DFT results

At the r2SCAN meta-GGA level, a neutral N interstitial in Ba2Rh5Ge4 (space group Fmmm) (33-atom cell, from the pure elements) shows a formation energy E_f of 0.38 eV. According to HSE06 hybrid DFT, Pb3Sn2S4Se (space group C2) (remark: doubtful: the cells may differ in a second way, such as a distortion that only some of them made, so their differences needn't come from the stated change) has a calculated widest band gap in the vicinity of the Fermi level of 0.265 eV. According to r2SCAN meta-GGA, a neutral vacant Sb site (Va(Sb)) in La1 Pt1 Sb1 (space group P6_3mc) (24-atom supercell, elemental reference states) has a formation energy E_f of 3.52 eV. According to PET-MAD-S 1.6 (machine-learned potential), Br6 K1 Na2 Y1 (space group R3) has a bulk modulus K of 16 GPa. At the PET-OMat-S+D3(BJ) (machine-learned potential) level, InGa4PAs4 (space group R3m) shows a V/N of 23.5 Å^3/atom. At the r2SCAN meta-GGA level, the (010) face of vanadium dioxide (VO2) (space group P-1) (5.0 Å thick layer) shows a magnetic moment of 0.33 μB/atom. According to DFT (PBEsol), B4 C4 La1 Lu1 (space group P4/m) has a calculated E_gap of 0.00 eV. According to DFT (PBEsol), Ti replacing Ta (Ti(Ta)) in Al1 Co1 Ir1 Ta1 (space group P4mm) (on 1 of 8 sublattice sites) has a substitutional energy of -0.27 eV.